Computed values

Formula	Case	Method	Lowest optical phonon at the zone centre (negative if imaginary) [cm⁻¹]
hexagonal Mn3Ge	+1.2% biaxial strain in the (11-20) plane	PET-OMat-S (machine-learned potential)	89.57